{"compound": "bixbyite In2O3", "space_group": "Ia-3", "system": "N on O's site next to Zn on In's site, charge +1, spin 1/2, on the In site with 6 O at a mean 2.19 Å, about C1 symmetry, nucleus: O with 4 In at 2.14 to 2.24 Å, 2.73 Å from the atom with the most spin", "method": "HSE06", "smallest-magnitude principal value of the ¹⁷O hyperfine tensor [MHz]": -9.86, "intermediate-magnitude principal value of the ¹⁷O hyperfine tensor [MHz]": -10.4, "principal component of A(¹⁷O) with the largest absolute value [MHz]": -28.2, "core contribution to the ¹⁷O Fermi contact term [MHz]": 4.55}
{"compound": "β-Si₃N₄", "system": "Hᵢ-O_N complex, on N bonded to 3 Si at 1.73 Å on average, magnetization 1 μB per cell at charge -1 and 0 μB per cell at charge -2, not the lowest-energy form at charge -2", "method": "HISS", "remark": "one charge is never the lowest (negative U); the pair isn't bound at some charges; this method missed its lab check", "(2-/-) charge transition level above the VBM [eV]": 6.07, "(2-/-) charge transition level below the CBM [eV]": 0.55}